| Compound | Space group | System | Functional | Remark | Result |
|---|---|---|---|---|---|
| TiNbCN | P4mm | - | rVV10 | - | density of states within about 0.4 eV of the Fermi level 0.428 states/eV per atom |
| TaMo3 | P-1 | Nb substituting for Mo (site 3 of 4), 1 in 24 | HSE06 | - | density of states within about 0.4 eV of the Fermi level 0.393 states/eV per atom |
| vanadyl molybdate | P4/n | tellurium substituting for molybdenum (Te_Mo), site fraction 1/4 | v2-sregTM | - | density of states within about 0.4 eV of the Fermi level 0.152 states/eV per atom; spin polarisation near the Fermi level 68.56 %; net spin moment of the cell 1.998 μB; largest spin moment on one atom 0.459 μB |
| Sc5Co2Ag | Fmmm | neutral Ag vacancy, 32-atom cell | TASK | - | density of states within about 0.4 eV of the Fermi level 0.865 states/eV per atom |
| Pd-Cu-Sn compound Pd2CuSn | P4/mmm | neutral tin-site vacancy (V_Sn), 32 atoms per supercell | r²SCAN+rVV10 | doubtful: the average over energy may be far from the value at the Fermi level itself, and can even change the other way | density of states within about 0.4 eV of the Fermi level 0.319 states/eV per atom |
| Pb2Sn3HgTe6 (lead tin mercury telluride) | P-1 | - | r2SCAN | - | density of states within about 0.4 eV of the Fermi level 0.302 states/eV per atom |
| ytterbium oxysulfide | P-3m1 | - | PBEsol | - | density of states within about 0.4 eV of the Fermi level 4.331 states/eV per atom |
| TiPt2Ga | Pmmn | Ge substituting for Ga, 1 in 8 | HSE06 | - | density of states within about 0.4 eV of the Fermi level 0.397 states/eV per atom |
| Sr-Sn compound SrSn4 | C2/c | lead substituting for tin (Pb_Sn) (11-fold site), site fraction 1/24 | LDA | - | density of states within about 0.4 eV of the Fermi level 0.488 states/eV per atom |
| Mg-Ga compound Mg3Ga | Pmmn | - | PBEsol | doubtful | density of states within about 0.4 eV of the Fermi level 0.406 states/eV per atom |
| RhSn | P-3m1 | Co substituting for Rh, 1 in 18 | HSE06 | - | density of states within about 0.4 eV of the Fermi level 0.315 states/eV per atom |
| Hf2Ta3Nb2C7 (hafnium tantalum niobium carbide) | I4mm | boron substituting for carbon (B_C) (site 6 of 7), x_B = 14.3% | HISS | - | density of states within about 0.4 eV of the Fermi level 0.224 states/eV per atom |
| Nb4GaC2P | P-6m2 | neutral phosphorus-site vacancy (V_P), 32 atoms per supercell | HSE12 | - | density of states within about 0.4 eV of the Fermi level 0.302 states/eV per atom |
| Ti7PtC5 (titanium platinum carbide) | Cm | two solute atoms near each other | r²SCAN+SOC | - | density of states within about 0.4 eV of the Fermi level 0.499 states/eV per atom |
| Rh-Pt-Zn compound RhPt2Zn | Cmmm | neutral zinc-on-platinum antisite defect (Zn_Pt), 32 atoms per supercell | HSE06 | - | density of states within about 0.4 eV of the Fermi level 0.529 states/eV per atom |
| Sr3Rh2Zn | R-3c | Ba substituting for Sr, 1 in 12 | r²SCAN+SOC | - | density of states within about 0.4 eV of the Fermi level 0.434 states/eV per atom |